Computed values

When tetragonal PdCoFe₂ (space group P4/mmm, tetragonal) (on the lattice of Fe2CoNi) is calculated with GGA-PBEsol (remark: without LO-TO splitting), the ω_max(Γ) is 301 cm-1.
We ran GGA-PBEsol on hexagonal ordered Ge₁.₅Si₀.₅C (space group P6₃/mmc, hexagonal) (remark: without LO-TO splitting) and found that its ω_max(Γ) is 393 cm-1.
When a sheet of ordered W₀.₅Mo₀.₅S₂ (+1.5% uniaxial strain in its plane, at right angles to a shortest lattice vector) is calculated with Stillinger-Weber (force field) (remark: without LO-TO splitting), the ω_max(Γ) is 498 cm-1.
We ran PET-OMat-S (machine-learned potential) on NiAs-type molybdenum mononitride (at 5 GPa) (remark: without LO-TO splitting) and found that its ω_max(Γ) is 571 cm-1.